Simulation summary

Within transition-state theory with Eckart tunneling on r2SCAN-D4//ωB97X-D3(BJ), the gas-phase protolysis TaBr5 + CH3SH → Ta(CH3S)Br4 + HBr (remark: the same calculation in ωB97M-V missed its lab check on rates) is found to have a log10 of the rate constant in cm³ molecule⁻¹ s⁻¹ (100 °C, high-pressure limit) of -16.5, a log10 of the rate constant in cm³ molecule⁻¹ s⁻¹ (200 °C, high-pressure limit) of -16.1, a log10 of the rate constant in cm³ molecule⁻¹ s⁻¹ (300 °C, high-pressure limit) of -15.8 and a log10 of the rate constant in cm³ molecule⁻¹ s⁻¹ (400 °C, high-pressure limit) of -15.5.
substitutional defect Lu_W in an unsupported 2H-WSe$_{2}$ sheet one monolayer thick was studied in r2SCAN+rVV10 + SOC (remark: such values missed their lab check), where its transition level above valence band (-1/-2) equals 1.42 eV, its transition level below conduction band (-1/-2) equals -0.01 eV and its transition level relative to the vacuum level (-1/-2) equals -3.67 eV.
rutile-structured TiO$_{2}$ with Ti-site co-substitution of 1 In and 1 P per 16-f.u. supercell (clamped single-domain crystal at 0 K, lowest-energy atomic arrangement found, optimized at zero stress, space group Cm, referred to ideal rutile axes a ≤ b) was studied in LDA (remark: the same calculation in r2SCAN+rVV10 missed its lab check; the cell is polar, so this may be a frozen ferroelectric's response; undoped rutile TiO2 comes out much too soft), where its lowest principal static permittivity equals 99.0, its middle principal static permittivity equals 138 and its highest principal static permittivity equals 214.
Within PBEsol ΔSCF on r2SCAN geometries, the yttrium-germanium pair (Y$_\text{Al}$–Ge$_\text{Al}$) in sapphire (Al$_{2}$O$_{3}$) (charge +1, atom: O with 2 Al at 1.86 to 1.91 Å, 1 Ge at 1.94 Å and 1 Y at 2.35 Å, 1.9 Å from the defect) (remark: such values missed their lab check) is found to have a core-level O 1s binding-energy shift (relative to the perfect crystal) of 0.36 eV.
An In atom (bonded to 5 O; 3.45 Å from the defect) at interstitial H (charge -1; as H on metal; nearest metals In at 1.8 Å, In at 2.0 Å, In at 2.1 Å, Ga at 3.2 Å and In at 3.5 Å) in amorphous In-Ga oxide (In:Ga = 2:1) was studied in LAK on r2SCAN geometries (remark: such values missed their lab check, which had only other elements; a learned potential made the glass; usually not the lowest form at this charge), where its quadrupole coupling C_Q of ¹¹⁵In equals -349 MHz.
gaseous CH2F (name: fluoromethyl radical) was studied in binary-encounter-Bethe (BEB) theory on G0W0 levels//ωB97X-D3(BJ) (remark: not checked against measurements), where its electron-impact ionization rate coefficient (Maxwellian electrons, kT = 2 eV) equals 7e-17 m³/s, its electron-impact ionization rate coefficient (Maxwellian electrons, kT = 3 eV) equals 5.3e-16 m³/s, its electron-impact ionization rate coefficient (Maxwellian electrons, kT = 5 eV) equals 3.6e-15 m³/s and its electron-impact ionization rate coefficient (Maxwellian electrons, kT = 10 eV) equals 2.1e-14 m³/s.
One impact of a neutral 25 eV Ne atom on rearranged amorphous Si$_{3}$N$_{4}$ with F and NH (normal incidence, aim point 0.1 Å from the highest-lying Si, line–atom distances 0.69 Å (F, 0.6 Å above top) and 0.10 Å (Si, 0.8 Å below top), 0 K slab, at the peak of the force on the projectile) was studied in r2SCAN+rVV10 on r2SCAN geometries (remark: not checked against measurements; one trajectory, not a mean; a learned potential made the glass), where its potential energy (relative to the slab at rest and the projectile far away) equals 9.60 eV.
Within r2SCAN ΔSCF on HSE06 geometries, a Si atom (bonded to 1 H at 1.47 Å and 3 O at 1.62 to 1.63 Å; bonded to the added H; 2.6 Å into the amorphous SiO2 from the interface) at interstitial H (charge -1; 3.8 Å into the amorphous SiO2 from the interface) in a stack of all-amorphous Al$_{2}$O$_{3}$-on-SiO$_{2}$ stack (remark: atoms' shifts narrowly missed their lab check; one small model of the interface; atoms move off their sites; the frozen core made Si's shifts 12% too large in test molecules) is found to have a core-level Si 2p binding-energy shift (relative to the same atom without the defect) of -1.49 eV.
Within r2SCAN, a vanadium atom occupying an yttrium lattice site in cubic Y$_{2}$O$_{3}$ [Ia$\bar{3}$] (lowest formation energy configuration for each q) (remark: the supercell may bias an open shell's anisotropy; not checked against measurements) is found to have a slope of the formation energy with tensile biaxial strain in the (001) plane (charge -1, Fermi level at the valence band top) of 50 meV/%, a slope of the formation energy with tensile strain under uniaxial stress along [110] (charge -1, Fermi level at the valence band top, minimum over orientations) of 8 meV/% and a slope of the formation energy with tensile strain under uniaxial stress along [110] (charge -1, Fermi level at the valence band top, maximum over orientations) of 32 meV/%.
Within LAK on r2SCAN geometries, an O atom (bonded to 1 In and 2 Ga; 3.16 Å from the defect) at interstitial H (charge -1; as a hydroxyl; nearest metals Zn at 2.3 Å, Zn at 2.4 Å, Ga at 2.6 Å, Zn at 2.8 Å and Ga at 3.1 Å) in amorphous In-Ga-Zn oxide (In:Ga:Zn = 1:2:1) (remark: such values missed their lab check; a learned potential made the glass; metals trap two of the electrons, and in HSE06 such forms are almost never as stable as charge +1) is found to have a quadrupole coupling C_Q of ¹⁷O of 4.16 MHz.
Within DD-PBE0 on HSE06 geometries, the chlorine-arsenic pair (Cl$_\text{C}$–As$_\text{Si}$) in 4H-SiC [P6$_{3}$mc] (4H, charge +1, S=1/2, C_h and Si_h sites, nearly Cs-symmetric) is found to have a net spin on all the As atoms of 0.00 electrons, a net spin on all the C atoms of 0.27 electrons, a net spin on all the Cl atoms of 0.02 electrons and a net spin on all the Si atoms of 0.71 electrons.
Mg on C's site next to a vacancy of C in C [Fd-3m] (charge -1, spin 3/2, about C2h symmetry, nucleus: C with 4 C at 1.50 to 1.55 Å, 1.5 Å from the atom with the most spin, mean of 4 alike) was studied in HSE06 (remark: the ground state is unsure), where its principal ¹³C hyperfine value (smallest in size) equals -3.25 MHz, its principal ¹³C hyperfine value (middle in size) equals -4.79 MHz, its principal ¹³C hyperfine value (largest in size) equals -5.37 MHz and its core-polarization part of the isotropic ¹³C hyperfine coupling equals 0.05 MHz.
isolated W_ad on Rh(111) with a 1/4 ML N adlayer was studied in PBEsol (remark: not checked against measurements; the search for paths was incomplete; a lower route may have been missed; the added element's arrangement is assumed), where its hopping diffusion barrier in the easiest direction equals 1.285 eV.
Within PBEsol ΔSCF on HSE06 geometries, an O atom (bonded to 2 Si at 1.61 to 1.62 Å with an angle of 124°; 3.4 Å from the defect's centre; 5.8 Å into the amorphous SiO2 from the interface) at an O vacancy (charge 0; 2.5 Å into the amorphous SiO2 from the interface) in a stack of SiO2 on Si(111) (remark: atoms' shifts narrowly missed their lab check; one small model of the interface) is found to have a core-level O 1s binding-energy shift (relative to the mean line inside the amorphous SiO2 without the defect) of -0.22 eV, an initial-state part of the O 1s shift (relative to the mean line inside the amorphous SiO2 without the defect) of -0.14 eV and a final-state (screening) part of the O 1s shift (relative to the mean line inside the amorphous SiO2 without the defect) of -0.08 eV.
Within HSE06 ΔSCF on r2SCAN+rVV10 geometries, an Al atom (in CH3AlCl; bonded to C and Cl, and to Br of the surface) of reacted AlMe2Cl (split into CH3AlBrCl (with Br from the slab, with no bond to the surface) and CH3 (on Si)) on Si(100)-(2×1), with one Br on each dimer atom (coverage 0.85 per nm²) (remark: not checked against measurements; other products may be lower) is found to have a core-level Al 2p3/2 binding-energy shift (relative to Al bonded to 2 C and Cl in gaseous AlMe2Cl) of -0.86 eV.
Within r2SCAN, a free-standing 5.12 nm thick (111) film of Ir [Fm-3m] (23 atomic layers, 300 K, current along [10-1], by projection on atomic spheres) is found to have a share of the ballistic conductance (layer 7 from the top) of 4.2 %, a share of the ballistic conductance (layer 8 from the top) of 4.2 %, a share of the ballistic conductance (layer 9 from the top) of 4.3 %, a share of the ballistic conductance (layer 10 from the top) of 4.3 %, a share of the ballistic conductance (layer 11 from the top) of 4.3 % and a share of the ballistic conductance (layer 12 from the top) of 4.2 %.